Simulation summary

crystal	case	method	remark	result
amorphous InGaZnO<sub>4</sub> quenched at 3 K/ps	Zn atom (bonded to 4 O at 1.90 to 2.00 Å), defect-free quenched configuration #3	r2SCAN with semicore states	such values missed their lab check; a learned potential made the glass	⁶⁷Zn NQCC (C_Q) -19.3 MHz
amorphous InZnO_x (In/Zn = 1/3)	Zn atom (bonded to 4 O; 2.57 Å from the defect) at an O vacancy holding one H (charge +1; as H on metal; the missing O was bonded to 1 In and 3 Zn; nearest metals Zn at 1.7 Å, In at 2.1 Å, Zn at 2.2 Å, Zn at 2.5 Å and Zn at 3.1 Å)	LAK on r2SCAN geometries	such values missed their lab check; a learned potential made the glass; the sign means little, as η is near 1	⁶⁷Zn NQCC (C_Q) 19.3 MHz
a-InGaZnO (In:Ga:Zn = 1:1:4)	Zn atom (bonded to 5 O at 2.00 to 2.24 Å), defect-free quenched configuration #1	HSE06 on r2SCAN geometries	such values missed their lab check; a learned potential made the glass	⁶⁷Zn NQCC (C_Q) 13.8 MHz
amorphous GaZnO_x (Ga/Zn = 1/2)	Zn atom (bonded to 4 O; 3.79 Å from the defect) at an O vacancy (charge 0; the missing O was bonded to 1 Ga and 2 Zn; nearest metals Ga at 1.5 Å, Zn at 1.6 Å, Zn at 2.0 Å, Ga at 3.1 Å and Zn at 3.6 Å)	r2SCAN meta-GGA	such values missed their lab check; a learned potential made the glass	⁶⁷Zn NQCC (C_Q) 3.3 MHz; quadrupolar asymmetry parameter η<sub>Q</sub> 0.70
a-InGaZnO (In:Ga:Zn = 1:1:2)	Zn atom (bonded to 5 O at 2.01 to 2.13 Å), defect-free quenched configuration #4	r2SCAN with semicore states	such values missed their lab check; a learned potential made the glass	⁶⁷Zn NQCC (C_Q) 24.3 MHz
amorphous InZnO_x (In/Zn = 1/1)	Zn atom (bonded to 5 O; 3.56 Å from the defect) at an O vacancy holding one H (charge +1; as H on metal; the missing O was bonded to 3 In and 1 Zn; nearest metals In at 2.0 Å, In at 2.3 Å, In at 2.5 Å, Zn at 2.6 Å and Zn at 2.6 Å)	r2SCAN meta-GGA	such values missed their lab check; a learned potential made the glass; the sign means little, as η is near 1	⁶⁷Zn NQCC (C_Q) -10.7 MHz; quadrupolar asymmetry parameter η<sub>Q</sub> 0.96